r2SCAN+rVV10 gives monoclinic Ag15CdMnIn15Se16S16 (space group P2) a volume per atom of 25.7 Å³/atom.